Computed values

Q: What does PBEsol+U+V give for zinc iron oxide (Zn₂Fe₇O₁₂) (I4₁/amd, tetragonal) (element: Fe)?
A: The mean U_LR is 6.02 eV, the mean extended Hubbard parameter V for metal–ligand pairs (linear response) is 0.93 eV and the fraction of d character at the top of the valence band in PBEsol+U+V is 28 %.

Task: estimate the PBEsol+U+V result for strontium vanadium oxide (Sr₂V₃O₉) (Cc, monoclinic) (element: V).
Answer: mean U_LR 6.32 eV, mean extended Hubbard parameter V for metal–ligand pairs (linear response) 1.48 eV and fraction of d character at the top of the valence band in PBEsol+U+V 14 %